crystal & symmetry & case & functional & remark & result \\
\hline
amorphous In-Ga-Zn oxide (In:Ga:Zn = 1:2:1) & - & O atom (bonded to 1 In and 2 Ga; 2.53 Å from the defect) at an O vacancy holding one H (charge -1; as H on metal; the missing O was bonded to 1 In and 2 Ga; nearest metals Ga at 1.9 Å, Ga at 1.9 Å, Zn at 3.0 Å, Ga at 3.1 Å and Ga at 3.2 Å) & r2SCAN & such values missed their lab check; a learned potential made the glass; it may ionize in a larger cell; metals trap two of the electrons, and in HSE06 such forms are almost never as stable as charge +1; includes a lasting rearrangement of the glass & ¹⁷O C_Q 5.07 MHz; electric-field-gradient (EFG) asymmetry η 0.32 \\
initially clean amorphous HfO₂ in which O is replaced by 2 F, 2.5 per square nanometre & - & recoil ejection of HfF from the surface, single trajectory, E_recoil = 17.96 eV, HfF with its bridging ligands kicked collectively along the outward normal, 3 Hf–O + 3 Hf–F + 1 F–Hf bonds to the surface, Hf depth 2.83 Å below the top atom, cell area 1.19 nm², 0 K, leaving fragment = kicked atoms + ligands still attached − any lost & r2SCAN molecular dynamics & may be off, as the trajectory didn't conserve energy well; a learned potential made the glass & fragment rise at 14.07 fs 0.57 Å; fragment rise at 26.33 fs 1.01 Å; fragment rise at 42.69 fs 1.50 Å; fragment rise at 63.1 fs 2.01 Å; fragment rise at 87.46 fs 2.54 Å; fragment rise at 115.94 fs 3.02 Å \\
otherwise H-covered Ge(111) & - & reaction F* + H* → HF(g) (recombinative desorption) at two neighbouring top atoms (Ge-F and Sn-H), 1.25 nm² cell & r2SCAN+rVV10 & this method missed its lab check on barriers & reaction barrier 1.56 eV; backward barrier from the adsorbed products 0.30 eV; ΔE‡_overall, largest rise from any state to a subsequent one, desorption step included 1.64 eV \\
surface reaction SiH₄* + I* ⟶ SiH₃* + HI* on the Si/Ti-terminated Ti₅Si₃(0001) slab & - & - & rev-vdW-DF2 & this method missed its lab check; the program warned about an electronic state; a much lower path may exist; the path's real top is probably higher; only an estimate, as no saddle converged & activation barrier from reactants adsorbed at infinite separation 3.09 eV \\
gaseous Au(OH) & - & name: hydroxogold & binary-encounter-Bethe (BEB) theory on Hartree-Fock orbitals with an ωB97M-V threshold & not checked against measurements & Maxwellian electron-impact ionization rate coefficient at Te = 2 eV 2e-16 m³/s \\
monoclinic P21/c Hf₀.₅Zr₀.₅O₂ co-doped with Al (6.25%) and Ta (6.25%) on the cation sublattice & - & coherent with the (001) plane of the polar phase at -2% biaxial strain, in its own most stable orientation, one SQS supercell (Hf₁₄Zr₁₄Al₂Ta₂O₆₄) & HSE06 on r2SCAN+rVV10 geometries & not checked against measurements & energy difference from the polar Pca2_1 film, E − E_film(Pca2_1) -55.3 meV per formula unit \\
interstitial H near the interface of SiO2 on Si(001) (model 2) & - & 1.1 Å into the Si from interface 1, bonded to 2 Si at charge +1, bonded to 1 Si at charge -1 & HISS & one site in one model; includes a wider rearrangement of the stack; its depth differs with its charge; the same calculation in HSE06 missed its lab check & thermodynamic charge-state transition energy (+1/-1) from the top of the silicon valence band 1.04 eV \\
the reaction SiH2Cl2* → SiHCl2* + H* on Si-terminated Mo3Si(110) precovered with 3.7 PF3 per nm² & - & 1.35 nm² cell & RPBE//rev-vdW-DF2 & the layer rearranges into a higher form than its reference, and a lower one may exist & reverse activation energy relative to the separately adsorbed products 0.31 eV; transition-state energy referenced to the vapour-phase reactant 0.69 eV; ΔΔE_TS (covered − clean, each vs. gas phase) 1.31 eV \\
V-substituted Ge (Fd-3m, dopant site fraction 3.12%, dopant density 1.4×10²¹ cm⁻³) & - & periodic arrangement of neutral dopant atoms, undoped bulk r2SCAN cell dimensions, without spin-orbit coupling, E_CBM evaluated at L & HSE06 on r2SCAN geometries & not checked against measurements & mean energy of the majority-spin V d level in the valence band above the valence band edge -1.03 eV; bottom of the majority-spin V d level in the valence band (above the valence band edge) -1.03 eV; upper edge of the V d states within the valence band in the majority-spin channel, referred to the VBM -1.03 eV; percentage filling of the majority-spin V-d level within the valence band 100 %; share on V of the majority-spin V d level in the valence band 31 % \\
reaction CHCCHCHCC* + O* → CCCHCHCC* + OH* on the Rh(100) surface & - & - & rev-vdW-DF2 & not checked against measurements & ΔEr (each adsorbed species calculated separately) 0.08 eV \\
La₂O₃(0001) (hexagonal, hydroxylated, 10.0 OH/nm²) & - & Ti atom (in C4H12N2Ti; bonded to 2 N, and to 2 O of the surface) of the adsorbed product of the step O-H* + O-Ti(NMe2)3* → (O)2Ti(NMe2)2* + HNMe2 (earlier: Ti(NMe2)4 binds at O-H and loses NMe2 as HNMe2), areal coverage of 0.83 per square nanometer & HSE06 ΔSCF on r2SCAN+rVV10 geometries & its lab check passed, but had no case like this; one of several forms of this termination; the surface is metastable, as it has a lower form; its calibration, in a metal, may not carry over; the product may have lower forms; a little less sure, as it converged slowly; less sure for a transition metal in a compound & Ti 2p3/2 BE (vs. E_vac of the adsorbate-free surface, one-point calibration to experiment) 459.64 eV \\
(0001) surface of α-Al₂O₃, hydroxylated with 15.3 bridging OH per nm² & - & reaction O-H* + ZrI4 → O-ZrI3* + HI (first ligand exchange), 1.37 nm² supercell & HSE06-D3(BJ)//r2SCAN+rVV10 & r2SCAN+rVV10 missed its lab check on barriers; a higher saddle may lie on the way; a lower path may exist & E(TS) − E(adsorbed reactants) 1.87 eV; transition state energy ETS referenced to the non-interacting reactants -1.59 eV; backward activation energy from the adsorbed product complex 0.80 eV \\
Nb6 cluster on Ti(0001) & - & most favorable lying-down configuration & PBEsol & the program warned about an electronic state; the slab's magnetism may be an artefact & shortest Nb-Nb bond length in the cluster 2.45 Å; shortest interatomic distance to Ti in the surface 2.48 Å; net Hirshfeld spin moment of the cluster 0.0 μ_B; cluster–support adhesion energy, E_adh (gas-phase cluster fixed in the adsorbed geometry as reference, positive for binding) 21.69 eV \\
iPrOH adsorbed on GaN(0001), with NH2 on three in four of the top Ga atoms and NH3 on the rest & - & molecular adsorption, coverage 0.95 nm⁻² & r2SCAN+rVV10 & the slab has an unscreened polarization field & O-H(ads)···N hydrogen bond length (shortest, H···N) 1.82 Å; largest change in O–H bond distance upon adsorption 0.028 Å \\
the aqueous cleavage of the In-O bond of In(OH)2(H2O)-OSi(OH)3 (a cluster model of a silicate of In) by HF with H3O⁺ & - & 3 further explicit waters, etchant at 1 mol/L, its parts already together, a path on which the metal first binds the new group & ωB97M-V/C-PCM//B3LYP-D4 & this method missed its lab check; includes the metal's uptake of water; the metal may hold too few waters; forms with a further bridge, which can be much lower, were left out & free energy of the pre-reaction complex with respect to the isolated reactants at 25 °C -103.1 kJ mol⁻¹; Gibbs free energy of the first transition state (In-F bond formation) relative to the separated reactants at 25 °C -89.8 kJ mol⁻¹; ΔG for forming the first intermediate, with the bond unbroken and a new non-water ligand on the metal, from the separate reactants at 25 °C -124.4 kJ mol⁻¹; Gibbs free energy change from the isolated reactants to the second transition state (involving 2 H transfers) at 25 °C -94.4 kJ mol⁻¹; ΔG(IM2) relative to isolated reactants (bond unbroken, new metal-bound group other than H₂O, T = 25 °C) -101.9 kJ mol⁻¹; free energy of the third transition state (In-O bond breaking) with respect to the isolated reactants at 25 °C -88.5 kJ mol⁻¹ \\
bare Cu(111) & - & In atom (bonded to 3 Cu of the surface) of reacted InI3 (split into In (on Cu) and 3 × I (on Cu)), coverage 1.14 per nm² & PBEsol ΔSCF on r2SCAN+rVV10 geometries & not checked against measurements; other products may be lower & XPS chemical shift of In 3d5/2 vs. In bonded to 3 I in InI₃(g) (adsorbate-free surface work function added) -3.23 eV \\
NH₄⁺-assisted cleavage by F⁻ of the Ge–Si bond in a GeH(OH)₂-SiH₃ cluster representing SiGe in water & - & 3 more waters included explicitly, 1 mol dm⁻³ etchant with its components already associated, proceeds associatively & ωB97M-V/SMD//B3LYP-D4 & this method missed its lab check & Gibbs free energy of the product complex relative to the separated reactants at 25 °C 20.0 kJ mol⁻¹ \\
bixbyite In₂O₃ & Ia3̄ & Ir atom occupying an In lattice site (Ir_{In}), charge +2, spin 1, on the In site with 6 O at a mean 2.18 Å, about Ci symmetry, nucleus: In with 6 O at 2.12 to 2.28 Å, 3.37 Å from the atom with the most spin, mean of 2 alike & r2SCAN on HSE06 geometries & - & ¹¹⁵In nuclear quadrupole coupling constant 153 MHz; Voronoi atomic spin population ρ -0.002 electrons \\
α-cristobalite SiO2(101) with 4.9 single silanols per nm² & - & reaction Ga-O-H* + SiMe3(NMe2) → Ga-O-SiMe3* + HNMe2 (next cycle's ligand exchange; following O-H* + GaMe3 → O-GaMe2* + CH4 and then O-GaMe2* + H2O → O-GaMe(OH)* + CH4 and then O-GaMe(OH)* + H2O → O-Ga(OH)2* + CH4; the grafted Ga is bonded to one O and one OH of the surface), 1.63 nm² cell & rev-vdW-DF2//r2SCAN+rVV10 & not checked against measurements; the starting surface has a lower form & ΔE_rxn (separated reactants → separated products) -0.64 eV; ΔE from infinitely separated reactants to infinitely separated products for the best of the sites tested -0.83 eV; relative energy of the adsorbed product state before desorption (separated reactants = 0) -1.01 eV; energy cost of releasing the product molecule from the surface into the gas phase 0.37 eV \\
Co₂Si & Pnma & oxygen atoms inserted at random interstitial positions, 6.2 per 100 host sites, ferromagnetic initial configuration & PBEsol & - & D_calc 7.60 g/cc; volume change relative to the perfect crystal with the same number of lattice sites (uncertainty at least 0.5 percentage points) 5.5 % \\
freestanding Hf₀.₅Zr₀.₅O₂ membrane with (201) faces and 8 cation layers, derived from the antipolar orthorhombic Pbca polymorph & - & hkl relative to a 10.0 Å × 5.2 Å × 5.1 Å cell, alternating Hf and Zr cation planes, each surface covered with 3 H₂O per 75 Å² cell & r2SCAN+rVV10 & not checked against measurements; sensitive to the arrangement of H; the k-mesh can miss a band edge & bulk-based electron affinity of the surface with the higher vacuum level 2.82 eV; χ (bulk CBM, lower-E_vac side) 2.47 eV \\
(0001)-oriented wurtzite Al₀.₆₇Sc₀.₃₃N between short-circuited titanium-terminated TiN(111) electrodes & - & 8 cation planes thick, ordered alloy with zigzag chains of the rarer cation, rock-salt TiN strained to fit the film, abrupt single-domain model, polarized from bottom to top, with one added N atom in the layer of cation plane 2 from the bottom, one per 55 Å², neutral cell, planes counted from the interface that the polarization points away from & r2SCAN+rVV10 & not checked against measurements; the electrode is strained by up to 5.6% & band shift due to the defect at cation plane 7, relative to EF 0.08 eV; band shift due to the defect at cation plane 8, relative to EF 0.04 eV \\
surface reaction SiH₂OCH₃(a) → SiHOCH₃(a) + H(a) on the Si termination of HfSi(210) (unit cell axes b < c < a) & - & - & harmonic transition-state theory on r2SCAN+rVV10//rev-vdW-DF2 & the same calculation in rev-vdW-DF2 missed its lab check on barriers & log₁₀ of the forward rate constant kf (s⁻¹) at 200 °C 10.4; log₁₀ of the forward rate constant kf (s⁻¹) at 300 °C 10.9; log₁₀ of the forward rate constant kf (s⁻¹) at 400 °C 11.3; 300 °C reverse rate constant per site at unit coverages, log10(k/s⁻¹) 11.7 \\
GaN (P63mc) with Sc on 2.78% of the Ga sites (1.2×10²¹ cm⁻³) & - & periodic array of neutral dopants, at the undoped r2SCAN lattice, no spin-orbit coupling & r2SCAN & not checked against measurements & relative conduction band velocity at EF assuming one electron per dopant (doped over undoped, with the dopant-array band-folding correction) 0.99; spectral weight of the unfolded conduction band at the level corresponding to one electron per dopant 97 %; contribution of scandium orbitals to the conduction band at the hypothetical Fermi surface for one electron per dopant 1.1 %; CB weight on replaced host atom (undoped, at EF for n = N_dopant) 1.0 % \\